[r²SCAN] CsIn(HPO4)2 (space group P-1): 1s-projected electron count per H site in the occupied bands = 0.4, occupied H 1s band center relative to the valence band maximum = -7.50 eV, 3p-projected electron count per P site in the occupied bands = 1.1, occupied P 3p band center relative to the valence band maximum = -4.96 eV, 2p-projected electron count per O site in the occupied bands = 5.0, occupied O 2p band center relative to the valence band maximum = -2.69 eV
[r²SCAN] Ti5TaIn2 (space group #139): 5p-projected electron count per In site in the occupied bands = 2.6, In 5p-band center vs. E_F (occupied states) = -2.56 eV
[r²SCAN] Nd5As2O10Cl (space group #12): 2p-projected electron count per O site in the occupied bands = 4.9, occupied O 2p band center relative to the valence band maximum = -2.42 eV, 3p-projected electron count per Cl site in the occupied bands = 5.5, occupied Cl 3p band center relative to the valence band maximum = -2.22 eV
[r2SCAN+U+rVV10] C4H14N2O10Te2V2 (space group #14): 2p-projected electron count per N site in the occupied bands = 3.9, occupied N 2p band center relative to the valence band maximum = -6.79 eV, 1s-projected electron count per H site in the occupied bands = 0.6, occupied H 1s band center relative to the valence band maximum = -5.31 eV, 3d-projected electron count per V site in the occupied bands = 2.9, occupied V 3d band center relative to the valence band maximum = -2.89 eV
[r2SCAN+rVV10] SrSe2 (space group #62): 4p-projected electron count per Se site in the occupied bands = 4.7, occupied Se 4p band center relative to the valence band maximum = -2.26 eV
[r²SCAN] Eu2Pb (space group #62): 5d-projected electron count per Eu site in the occupied bands = 1.4, Eu 5d-band center vs. E_F (occupied states) = -2.00 eV, 4f-projected electron count per Eu site in the occupied bands = 6.9, Eu 4f-band center vs. E_F (occupied states) = -0.40 eV, 6s-projected electron count per Pb site in the occupied bands = 1.4, Pb 6s-band center vs. E_F (occupied states) = -8.42 eV
[r²SCAN] BaIr(PO4)2 (space group #12): 2p-projected electron count per O site in the occupied bands = 5.0, occupied O 2p band center relative to the valence band maximum = -4.47 eV
[r²SCAN] Ca3Au4Zn4 (space group #71): 5d-projected electron count per Au site in the occupied bands = 9.8, Au 5d-band center vs. E_F (occupied states) = -4.99 eV, 3d-projected electron count per Zn site in the occupied bands = 10, Zn 3d-band center vs. E_F (occupied states) = -7.53 eV